Computed values

1. the second transition state in the aqueous cleavage of the Si-P bond of SiH2(OH)-PH2 (a cluster model of phosphorus-doped silicon) by OH⁻ with N(CH3)4⁺, 3 further explicit waters, etchant at 1 mol/L, its parts already together, associative path; at this point: Si-P breaks: B3LYP-D4/C-PCM Si–P_LG distance (LG: leaving group) 3.096 Å, imaginary-mode frequency νi (magnitude) 109 cm⁻¹